Calculated properties

Pt$_4$AlSi [P4/mmm]
functional: phonons alone in r2SCAN, at 300 K
electron MFP at 300 K from r²SCAN: 71.4 nm